amorphous SiN (atomic ratio Si:N = 42.9:57.1), substitutional C on the N site, mean over sites by HSE06 (remark: this method missed its lab check in oxides; a learned potential made the glass; only 2 of 6 sites gave a value) => unrelaxed charge transition level from E_VBM, +1 → +2 in the +1 geometry -0.40 eV, vertical defect level below E_c, charge state +1 to +2 4.69 eV, unrelaxed charge transition level from E_VBM, 0 → +1 in the 0 geometry 0.20 eV, vertical defect level below E_c, charge state 0 to +1 4.11 eV
amorphous In0.53Ga0.28Sn0.12Hf0.07O1.59 by r2SCAN (remark: a learned potential made the glass) => static dielectric constant ε_0 14.583
amorphous Ta60La29Si6Hf5 oxide by r2SCAN (remark: a learned potential made the glass) => static dielectric constant ε_0 19.249
amorphous Si75C17O8 at 2.451 g/cm³ by r2SCAN+rVV10 (remark: a learned potential made the glass; this method failed its lab check; its conductivities tend to be low) => Allen–Feldman thermal conductivity κ_AF at T = 600 K 0.814 W m-1 K-1